Calculated properties

| Crystal | Symmetry | System | Method | Calculated energy band gap [eV] |
|---|---|---|---|---|
| Mn₃HgSe₃Te | No. 156 | alternating spin-up and spin-down (112̄0) planes | LDA | 0.7 |